First-principles data

Within r²SCAN, a C15 HfCr₂(110) slab (half a plane of Cr termination above HfCr) is found to have an electron work function of 3.89 eV.
Within r²SCAN, an orthorhombic Y₂ScIrGa₃Ge₂(001) slab in Amm2, No. 38 (Ir termination above 2 Ga) is found to have an electron work function of 4.24 eV.
Within r²SCAN, a tetragonal YPt₃P(111) slab in P4mm, No. 99 (P termination above YPt₂) is found to have an electron work function of 4.51 eV.
Within r²SCAN, the (100) surface of TmNiGe in Pnma (ending in Tm over NiGe) is found to have an electron work function of 2.59 eV.
Within r²SCAN, a hexagonal YIr₆Ge₃Si(10-10) slab in P-6m2, No. 187 (Ir termination above 2 Ir) is found to have an electron work function of 5.01 eV.
a monoclinic AuTe₂F(001) slab in Cm, No. 8 (Te termination above F) was studied in r2SCAN+rVV10, where its electron work function equals 4.43 eV.
Within r²SCAN, the (101) surface of PdPtAgZn in P4mm (ending in Pd over Zn) is found to have an electron work function of 4.56 eV.
Within r²SCAN, a hexagonal NdAuSn(0001) slab in P6₃mc, No. 186 (Nd termination above Sn) is found to have an electron work function of 3.07 eV.
Within r²SCAN, the (111) surface of AuBe in P213 (ending in Au over Be) is found to have an electron work function of 4.57 eV.
Within r²SCAN, the (100) surface of HoHg in Pm-3m (ending in Ho over Hg) is found to have an electron work function of 3.29 eV.
Within r²SCAN, an orthorhombic LaRu₂RhB₂(010) slab in Cmmm, No. 65 (LaRh termination above B) is found to have an electron work function of 3.64 eV.
Within r²SCAN, the (021) surface of WRu6Al5 in Cmmm (ending in half a plane of Ru over Al, Ru, Al, Ru, Al, Ru and W) is found to have an electron work function of 4.64 eV.
an orthorhombic Sc₃PtSi₃(101) slab in Pnma, No. 62 (Pt termination above Si and Sc) was studied in r²SCAN, where its electron work function equals 3.64 eV.
Within r²SCAN, a hexagonal CaNiAl₉(10-10) slab in P6₃/mmc, No. 194 (Al termination above 4 Al) is found to have an electron work function of 3.88 eV.
a monoclinic Bi₄Sb₃Te(001) slab in Pm, No. 6 (Bi termination above 2 Sb) was studied in r2SCAN+rVV10, where its electron work function equals 4.20 eV.
an orthorhombic MgNi₂Bi₄(011) slab in Cmcm, No. 63 (MgBi (out of MgBi₂) termination above Bi (out of MgBi₂) and Ni) was studied in r2SCAN+rVV10, where its electron work function equals 3.86 eV.
a tetragonal Ti₄TaC₄(101) slab in I4/m, No. 87 (Ti termination above C and Ti) was studied in r²SCAN, where its electron work function equals 3.22 eV.
an orthorhombic Y₃Mg₂Ir₂PtZn(011) slab in Amm2, No. 38 (Mg termination above Ir) was studied in r²SCAN, where its electron work function equals 3.72 eV.
Within r²SCAN, the (0001) surface of W2N in P63/mmc (ending in half a plane of N over W) is found to have an electron work function of 5.73 eV.
Within r²SCAN, the (10-11) surface of Zr6ON in R-3 (ending in Zr over Zr, Zr and N) is found to have an electron work function of 3.17 eV.
The (011) surface of Hf2ZrPtAu2Al3 in Amm2 (ending in Zr over Au) was studied in r²SCAN, where its electron work function equals 3.49 eV.
Within r²SCAN, a tetragonal Pd₃Pt₂Ag(001) slab in P4/mmm, No. 123 (Pd termination above Pt, Pd and Pt) is found to have an electron work function of 5.04 eV.
a monoclinic Ag₂NiRhO₄(001) slab in P2/m, No. 10 (2 O termination above NiRh) was studied in r²SCAN, where its electron work function equals 7.37 eV.
Within r²SCAN, a tetragonal Ti₂In₅(100) slab in P4/mbm, No. 127 (In termination above In and Ti) is found to have an electron work function of 4.07 eV.
Within r²SCAN, the (001) surface of Sc3InS in Pnma (ending in half a plane of In over Sc) is found to have an electron work function of 3.53 eV.
Within r²SCAN, the (110) surface of Ti2Co in Fd-3m (ending in Ti2Co over Ti) is found to have an electron work function of 3.86 eV.
an orthorhombic V₄O₉(100) slab in Pnma, No. 62 (O termination above V, O and O) was studied in r²SCAN, where its electron work function equals 6.41 eV.
a tetragonal LaPd₂O₄(001) slab in I4₁/a, No. 88 (half a plane of O termination above La) was studied in r²SCAN, where its electron work function equals 4.30 eV.
Within r²SCAN, a hexagonal LaNi₄B(10-11) slab in P6/mmm, No. 191 (Ni termination above Ni and 2 Ni) is found to have an electron work function of 4.42 eV.
Within r2SCAN+rVV10, the (010) surface of Sr2Bi3 in Pnna (ending in Bi over Sr) is found to have an electron work function of 3.44 eV.
Within r²SCAN, the (111) surface of PrRh3C in Pm-3m (ending in C over PrRh3) is found to have an electron work function of 3.83 eV.
Within r²SCAN, a hexagonal GdFe₄B(10-10) slab in P6/mmm, No. 191 (Gd₂Fe₂ termination above FeB) is found to have an electron work function of 3.58 eV.